Simulation summary

LAK predicts that Ti on the Hf site of an amorphous HfO2 film stacked between Ru(0001) electrodes (d = 2.8 Å from the electrode's outermost plane, interface 1, 5 O + 3 Ru coordination, 10.5×10¹³ cm^-2) (remark: one site in one model) has a defect-to-electrode electron transfer (Bader charge analysis) of -0.10 and a net Bader charge of the Ti atom of 2.09 e.
G0W0@ωB97X-D3(BJ)//ωB97X-D3(BJ) predicts that gaseous PMe2(tBu) (name: (tert-butyl)dimethylphosphine) has a negative of the energy of occupied level 13 relative to vacuum, counted from the highest, degenerate levels grouped of 19.1 eV.
r²SCAN on r²SCAN+rVV10 geometries predicts that a Cl atom (in BCl2; bonded to B; one of 2 alike) of reacted BCl3 (split into BCl2F (with F from the slab, with no bond to the surface) and Cl (on Si)) on F-capped Si(111) with F bonded 1:1 to the top-layer Si atoms (surface concentration Γ = 0.87 nm⁻²) (remark: an idealized termination; other products may be lower) has a Bader charge on Cl in the ground state of -0.69 e, a Cl Bader charge (core-hole state, incl. hole charge) of 0.09 e and a ΔN_Bader of the adsorbate (core-hole state minus ground state, overestimates charge transfer) of 0.11.
HSE06 hybrid DFT predicts that the C-Mg pair (C_{i}–Mg_{Si}) in 4H-carborundum (4H polytype, charge -1, spin 1/2, on the quasi-cubic site of Si, about Cs symmetry, nucleus: Si with 5 C at 1.85 to 1.95 Å, 1.95 Å from the atom with the most spin) has a spin density integrated over the atom's Voronoi cell of 0.051 electrons, a local s-channel spin population (PAW-sphere projection) of -0.004 electrons, a p-orbital spin population in the atom's PAW sphere of -0.006 electrons and a d-orbital spin population in the atom's PAW sphere of 0.035 electrons.
r²SCAN molecular dynamics gives the recoil ejection of H2O from the surface of reconstructed OH-terminated amorphous Al2O3 surface with 5.4 HF/nm² added (centre-of-mass kick of 1.136 eV on H2O away from the surface along its normal, not covalently bonded, O lying 0.96 Å below the highest atom, 1.11 nm² cell, 0 K, single run) (remark: may be off, as the trajectory didn't conserve energy well; a learned potential made the glass) a sum of the sphere-projected local magnetic moments on the H2O at 155.8 fs of 0.00 Bohr magnetons.
r2SCAN meta-GGA gives a Zn atom (with a share of the trapped electrons; neighbours O at 1.92, 2.22 and 2.30 Å; nearest metal Zn at 2.39 Å; 1.66 Å from the defect) at an O vacancy holding one H (charge -1; as H on metal; the missing O was bonded to 1 Ga and 3 Zn; nearest metals Zn at 1.7 Å, Ga at 1.7 Å, Zn at 1.8 Å, Zn at 2.1 Å and Zn at 3.7 Å) in Ga-Zn-O in the amorphous phase (Ga:Zn at. ratio 1:1) (remark: a learned potential made the glass; it may ionize in a larger cell; metals trap two of the electrons) a gain ΔNs in sphere-integrated s-state occupation, referenced to the same atom in the defect-free system of 0.13.
r²SCAN+rVV10 gives the reaction Co(NMe3)* + 2 Cl* → CoCl2(NMe3)(g) at the added Co atom (originally bonded to 4 Cl) on CoCl2(10-14) with one added CoCl2 unit (1.49 nm² cell) (remark: not checked against measurements) an energy cost of releasing the etch product from the surface into the gas phase of 2.13 eV.
ωB97X-D3(BJ) predicts that the gas-phase protolysis MoI4 + CH3OH → Mo(CH3O)I3 + HI has an activation entropy ΔS‡ at 298 K and 1 bar (triplet pathway, relative to isolated reactants) of -154.4 J/(mol K) and a ΔE_ZPE (triplet TS minus separated reactants) of -11.9 kJ mol⁻¹.
r²SCAN ΔSCF on r²SCAN+rVV10 geometries gives a surface N atom (bonded to H and Al, and to Si of the adsorbate; accepting 2 H bonds from N, donating an H bond to N; level with the adsorbate-free surface's top heavy atom) beside the adsorbed product of the step N-H* + SiH(NMe2)3 → N-SiH(NMe2)2* + HNMe2 on AlN(10-10) slab with each top Al terminated by a single NH2 and each top N by a single H (surface concentration Γ = 1.08 nm⁻²) (remark: its lab check passed, but had no case like this; the product may have lower forms) a N 1s core ionization energy (relative to the vacuum level of the surface with no adsorbate, calibrated using one experimental peak) of 401.19 eV, a binding energy offset of the nitrogen 1s photoemission peak from the substrate's own peak of 0.32 eV, a N 1s BE shift from the substrate line (initial-state part only) of -0.20 eV and a core-hole screening contribution to the N 1s BE shift relative to the substrate signal of 0.52 eV.
DFT (PBEsol) predicts that the band of the umbrella of CH3 bonded to Si (3 modes per cell) at the reacting site before the step O-SiMe3* + ZrCp(NMe2)3 → O-Zr(C5H5)(NMe2)2* + SiMe3(NMe2) (earlier: SiMe3(NMe2) binds at O-H and loses NMe2 as HNMe2) on α-cristobalite SiO2(101) with 4.9 single silanols per nm² (1.6 nm² cell) (remark: not checked against measurements) has an IR intensity per cell with the field normal to the surface of 21 km/mol.
r2SCAN meta-GGA predicts that an O atom (bonded to 4 In; 3.23 Å from the defect) at an O vacancy holding one H (charge +1; as H on metal; the missing O was bonded to 1 In, 2 Ga and 1 Zn; nearest metals Ga at 1.8 Å, Zn at 1.8 Å, In at 2.2 Å, Ga at 2.9 Å and In at 3.7 Å) in In-Ga-Zn oxide (amorphous, 2:1:1 metal atomic ratio) (remark: such values missed their lab check; a learned potential made the glass) has a nuclear quadrupole coupling constant C_Q of ¹⁷O of 2.03 MHz and an electric field gradient asymmetry parameter of 0.72.
HSE06 hybrid DFT gives an O vacancy near the interface of ZrO2/SiO2 on Si(001) (4.7 Å into the amorphous ZrO2 from interface 3, the second interface of SiO2 with ZrO2, at a site bonded to 3 Zr) (remark: one site in one model) a total spin magnetization in charge state -1 of 1 Bohr magnetons, a closest Zr–Zr distance across the vacancy at charge -1 of 3.34 Å and a largest Hirshfeld atomic magnetic moment, on Zr, in charge state -1 of 0.41 Bohr magnetons.
binary-encounter-Bethe (BEB) theory on G0W0 levels//ωB97X-D3(BJ) predicts that gaseous MoOClI (name: chloroiodooxomolybdenum) (remark: not checked against measurements) has an electron-impact total ionization cross section (TICS) at 70 eV of 14.8 Å², an electron-impact total ionization cross section (TICS) at 100 eV of 14.1 Å², an electron-impact total ionization cross section (TICS) at 200 eV of 11.0 Å², an electron-impact total ionization cross section (TICS) at 500 eV of 6.38 Å² and an electron-impact total ionization cross section (TICS) at 1000 eV of 3.85 Å².
r2SCAN meta-GGA gives a Cl interstitial (Cl_{i}) in niobium(III) nitride (NbN) (#187) (minimum-energy configuration, Cl_N plus kicked-out N, Cl coordination 6 Nb + 9 N, off-lattice host N) (remark: rough, from a coarse k-mesh) a relaxation volume ΔV_rel of 22.2 Å3.
DFT (PBEsol) predicts that polar orthorhombic (Pca21) HfO2 with Gd on 6.25% of the cation sites and compensating vacancies on 1.56% of the O sites ((111)-oriented film at 0% epitaxial strain, biaxial, one Hf30Gd2O63 special quasirandom structure, uniform switching in which polar layers become spacers and vice versa) (remark: the same calculation in r2SCAN+rVV10 missed its lab check; real films switch at far lower fields) has an intrinsic coercive field for forward switching, from the steepest slope of the energy path of 13.9 MV/cm and a homogeneous-switching coercive field from the path's steepest slope, backward of 10.0 MV/cm.
r²SCAN+rVV10 on rev-vdW-DF2 geometries gives an ordered monolayer of the phosphonic acid C12H11O3P (R-PO(OH)2 → RPO3H* + H*, R = biphenyl-4-yl, H* on a surface anion) on unpassivated (110) face of rutile-structured SnO2 (4.66 molecules per square nanometre, with 2 in the computational cell) (remark: this kind of calculation missed its lab check; sensitive to the slab's thickness; such changes were mostly too negative; not every molecule is bonded to the surface; protons moved, so the layer isn't quite the equation's product) a work function change upon coating (vacuum level shift, no band bending) of -2.64 eV.